## ScVO4 in Cmcm
r2SCAN shifted to the HSE06 gap results
refractive index extrapolated to infinite wavelength: 2.05
optical dielectric constant: 4.19
real refractive index (589 nm): 2.10
optical birefringence (λ → ∞): 0.084
birefringence at a wavelength of 589 nm: 0.083
Abbe value: 25

## Rb2Mg2BiSb in P4mm
r2SCAN+rVV10 shifted to the HSE06 gap results
refractive index extrapolated to infinite wavelength: 2.80
optical dielectric constant: 7.85
real refractive index (589 nm): 3.39
optical birefringence (λ → ∞): 0.113
birefringence at a wavelength of 589 nm: 0.058
optical absorption edge at 1 μm⁻¹ (direct transitions only): 1.52 eV

## Rb3TeF8 in I-42m
r2SCAN shifted to the HSE06 gap results
refractive index extrapolated to infinite wavelength: 1.69
optical dielectric constant: 2.84
real refractive index (589 nm): 1.36
optical birefringence (λ → ∞): 0.101
birefringence at a wavelength of 589 nm: 0.134
optical absorption edge at 1 μm⁻¹ (direct transitions only): 1.50 eV

## Cs3TlW2S8 in P-3m1
r2SCAN+rVV10 shifted to the HSE06 gap results
refractive index extrapolated to infinite wavelength: 2.31
optical dielectric constant: 5.33
real refractive index (589 nm): 2.58
optical birefringence (λ → ∞): 0.006
birefringence at a wavelength of 589 nm: 0.058
optical absorption edge at 1 μm⁻¹ (direct transitions only): 2.73 eV